Calculations on a (100) slab of B19 AuTi (No. 51) (9.2 Å film) with r2SCAN yield a calculated band gap of 0.00 eV. With optPBE-vdW, we obtain for Si_Al (next to 6 Al and 4 Ni) in Al7Ni5Ca (No. 5) (1 in 14) a density of states within about 0.4 eV of the Fermi level of 0.460 states/eV per atom. With r2SCAN, we obtain for Zn_Co in Ni2PdCo (No. 123) (1 in 8) a density of states within about 0.4 eV of the Fermi level of 1.009 states/eV per atom, a spin polarisation near the Fermi level of -66.91 %, a net spin moment of the cell of 26.44 μB and a largest spin moment on one atom of 2.074 μB. Calculations on Au_Pt in PtLuAs (No. 194) (1 in 12) with r2SCAN+rVV10 (remark: doubtful: the k-mesh, or the interpolation on it, may be too coarse) yield a substitution energy of 0.90 eV. Calculations on Ru_Co in Ni5CoFe6 (No. 123) (1 in 4) with r2SCAN yield a density of states within about 0.4 eV of the Fermi level of 0.732 states/eV per atom, a spin polarisation near the Fermi level of -59.27 %, a net spin moment of the cell of 87.95 μB and a largest spin moment on one atom of 2.985 μB. With AM05, we obtain for Cu2ZnIn2Se4S (Cm) (remark: doubtful: it includes the strain energy of another functional's geometry) a formation energy of -0.42 eV per atom. With PBEsol, we obtain for a neutral Cd vacancy (site 2 of 3) in Cd3Zn5S4Se4 (P3m1) (48-atom cell) (remark: doubtful: the moment doesn't fit the electron count, so bands are partly filled on this k-mesh) a calculated widest gap near the Fermi level of 0.630 eV and a calculated gap between filled and empty levels of 0.000 eV. Calculations on O substituting for F in Cs3GaF6 (R-3) (1 in 24) with PBE0 yield a calculated widest gap near the Fermi level of 4.508 eV, a calculated gap between filled and empty levels of 4.508 eV, a net spin moment of the cell of 1 μB and a largest spin moment on one atom of 0.840 μB. With r2SCAN, we obtain for the (101) surface of NbV4Mn5 (P4/mmm) (11.3 Å film) a mean distance to the nearest neighbour of 2.382 Å, a distance between the film's outermost nuclei of 10.45 Å and a shortest distance between two atoms of 2.212 Å. With r2SCAN, we obtain for Y3LaPo4 (No. 221) a density of states within about 0.4 eV of the Fermi level of 0.680 states/eV per atom and a highest zone-centre vibration of the computed cell of 151.1 cm⁻¹. With PBEsol, we obtain for PtNiCo3Fe3 (No. 12) a formation energy of -0.03 eV per atom. With HSE06, we obtain for Pb_Sb in Li2RbSbBr6 (No. 148) (1 in 4) a calculated widest gap near the Fermi level of 3.067 eV, a net spin moment of the cell of 1 μB and a largest spin moment on one atom of 0.187 μB. Calculations on neutral v_Ba (3-fold site) in In4Ba9 (No. 2) (26-atom cell) with r2SCAN yield a density of states within about 0.4 eV of the Fermi level of 1.111 states/eV per atom. Calculations on Fe3Co4Pd3 (P3m1) with EAM (force field) yield an elastic constant C44 of 43.66 GPa and a Poisson's ratio (Hill average) of 0.354. With r2SCAN+SOC, we obtain for Sn substituting for Al in NiAs-type AlAs (P63/mmc) (1 in 18) (remark: doubtful: it includes the strain energy of another functional's geometry) a substitution energy of 1.22 eV. Calculations on a (100) slab of HgSn2S3 (No. 139) (3.9 Å film) with r2SCAN yield an ionization potential of 5.68 eV. Calculations on a (110) slab of In4Hf3 (No. 127) (14.3 Å film) with HSE12 yield a calculated band gap of 0.00 eV. With HSEsol, we obtain for a (010) slab of PtIr5 (No. 65) (5.8 Å film) a density of states within about 0.2 eV of the Fermi level of 1.022 states/eV per atom. With mBEEF, we obtain for Zr3Mg (No. 123) a density of states within about 0.4 eV of the Fermi level of 0.972 states/eV per atom. Calculations on the (100) surface of Cs2TiClBr5 (I4mm) (3.7 Å film) with r2SCAN yield a surface energy of 0.13 J/m². With AM05, we obtain for Ti2CdMgN4 (No. 7) a calculated band gap of 2.28 eV. Calculations on Mo2WNbSe8 (No. 44) with optB88-vdW (remark: doubtful: the cell's symmetry or starting geometry may have kept it from a lower structure) yield a density of states within about 0.4 eV of the Fermi level of 0.289 states/eV per atom. Calculations on neutral v_Li (4-fold site) in TiLi2Cs2O4 (No. 2) (36-atom cell) with r2SCAN yield a net spin moment of the cell of 1 μB and a largest spin moment on one atom of 0.214 μB. Calculations on the (0001) surface of YZr3 (P63/mmc) (10.4 Å film) with r2SCAN yield a mean distance to the nearest neighbour of 3.073 Å, a distance between the film's outermost nuclei of 8.561 Å and a shortest distance between two atoms of 2.999 Å.